{"formula": "Mo(CO)6-adsorbed α-cristobalite SiO2 (101) surface, 4.9 single silanol groups/nm²", "case": "molecularly adsorbed at 0.61 per nm²", "xc": "RPA+rSE@PBEsol//r2SCAN+rVV10", "remark": "not checked against measurements", "adsorption energy (negative if bound) [eV]": -0.51}
{"formula": "amorphous InGaZnO4 of low density (4.75 g/cm³)", "case": "Zn atom (neighbours O at 1.89, 1.95, 1.99 and 2.10 Å; nearest metal In at 2.98 Å; 3.66 Å from the defect) at an O vacancy holding two H (charge +1; as two H on metals; the missing O was bonded to 2 In and 1 Ga; nearest metals Ga at 1.7 Å, In at 2.0 Å, In at 2.4 Å, Ga at 3.3 Å and Zn at 3.9 Å)", "xc": "HSE06 on r2SCAN geometries", "remark": "a learned potential made the glass; the structure isn't a minimum in HSE06; this form is never the stable one in HSE06", "integrated s spin density within the atom's PAW sphere [electrons]": 0.000, "atomic p spin population (PAW sphere) [electrons]": 0.002, "on-site d spin population (PAW sphere) [electrons]": 0.003}
{"formula": "reaction Ru(Me-amd)* + H* → Ru* + HMe-amd* on Ru(10-15)", "case": "HMe-amd: N,N'-dimethylacetamidine, Me-amd: N,N'-dimethylacetamidinate", "xc": "rev-vdW-DF2", "remark": "this method puts whole depositions too far uphill", "surface reaction energy ΔE, each adsorbate in its own cell [eV]": 0.24}
{"formula": "clean surface of amorphous HfO2", "case": "etch step *HfBr2 + HBr(g) → *HfBr2-Br + H (on 1 O) (HBr splitting its H-Br bond; once the site has reacted with 2 HBr), cell area 1.19 nm²", "xc": "RPBE//r2SCAN+rVV10", "remark": "not checked against measurements; a barrierless path may exist; a higher saddle may lie on the way; one patch of a glass that a learned potential made", "activation energy from an intermediate [eV]": 1.36, "TS energy relative to separated reactants [eV]": 0.26}
{"formula": "EtOH adsorbed on Si(100)-(2×1), with one F on each dimer atom", "case": "coverage 0.85 per nm², intact", "xc": "ωB97M-V//r2SCAN+rVV10", "remark": "not checked against measurements", "adsorption energy (negative if bound) [eV]": -0.66}